Within r²SCAN, the $\mathrm{Ge_{In}}$ defect in a sheet of InSiTe$_3$ (substitution level 1/6) is found to have a workfunction of 5.24 eV.

A neutral H interstitial in SnPtSSe3 [P3m1] (24-atom cell) was studied in optB88-vdW, where its DOS near E$_F$ (about ±0.4 eV) equals 0.262 states/eV per atom.

Within HSE06, ordered Sn$_{0.25}$Ge$_{0.75}$C [Cm] (remark: doubtful: it includes the strain energy of another functional's geometry) is found to have a formation energy from the elements of 0.66 eV atom⁻¹.

Within optB88-vdW, the $\mathrm{Cl_{Te}}$ defect in palladium ditelluride [P$\bar{3}$m1] (substitution level 1/36) is found to have a DOS near E$_F$ (about ±0.4 eV) of 0.492 states/eV per atom.

Within r²SCAN, FePt$_2$Ni$_6$ [C2/m] is found to have a DOS near E$_F$ (about ±0.2 eV) of 0.879 states/eV per atom, a spin polarisation near the Fermi level of -65.21 % and a maximum atom-resolved spin moment of 3.203 Bohr magnetons.

Within HSE06, the neutral $\mathrm{V_{Y}}$ defect (next to 1 Ag, 12 Ni and 3 Y) in Y$_3$Ni$_8$Ag [Cm] (relative to the pure elements, supercell of 36 atoms) (remark: doubtful: it includes the strain energy of another functional's geometry) is found to have a formation enthalpy of 2.20 eV.

The neutral $\mathrm{Li_{i}}$ defect in PtPbAsO$_6$ [P312] (27-atom supercell) was studied in mTASK, where its DOS near E$_F$ (about ±0.4 eV) equals 0.232 states/eV per atom.

The (100) surface plane of ZrCo$_2$As$_2$ [P4/nmm] (4.0 Å slab) was studied in PBEsol, where its average distance from each atom to its closest neighbor equals 2.334 Å, its film thickness t from the outermost nuclear positions equals 3.246 Å and its shortest interatomic distance equals 2.301 Å.

Within HSE06, the (100) surface of Fe3Co [P4/nmm] (8.4 Å film) is found to have a calculated band gap of 0.00 eV.

A (001)-cut slab of PbF$_3$ (~9 Å thick) was studied in LDA, where its E$_{vac}$ − E$_{CBM}$ equals 6.32 eV.

Within HSE06, the (001) surface plane of FeCo$_3$Ge [Cmcm] (7.9 Å slab) is found to have a DOS near E$_F$ (about ±0.2 eV) of 0.238 states/eV per atom, a spin polarisation near the Fermi level of 17.48 % and a maximum atom-resolved spin moment of 3.368 Bohr magnetons.

Within PBEsol+DMFT, Fe$_4$Pt$_3$Ni$_7$ [P4/mmm] is found to have a maximum long-time d-shell magnetic moment in the paramagnetic phase of 2.406 Bohr magnetons and a largest unscreened (instantaneous) d-shell local moment of 2.696 Bohr magnetons.

Within PBEsol, Si3GeO8 [P21212] is found to have an average electron effective mass of 0.57 m₀.

The (001) surface of AuAg [Imma] (14.2 Å film) was studied in EAM (force field), where its surface formation energy equals 1.04 J m⁻².

Within HSEsol, the $\mathrm{Sb_{Sn}}$ defect (next to 4 Ge) in Sn$_2$Si$_4$CGe$_5$ [R3] (dopant: Sb, 25%) is found to have a DOS near E$_F$ (about ±0.4 eV) of 0.207 states/eV per atom.

The (110) surface plane of MgNbCo$_2$ [P4/mmm] (4.3 Å slab) was studied in HSE06, where its calculated band gap equals 0.00 eV.